Simulation summary

Calculations on C3Si5 (Cmm2) with PET-OMat-S (machine-learned potential) yield a formation enthalpy of 0.5 eV per atom.

Calculations on PdIn3 intermetallic (Immm) with r²SCAN+rVV10 (remark: doubtful) yield a mean Fermi speed of 10.31 10⁵ m/s.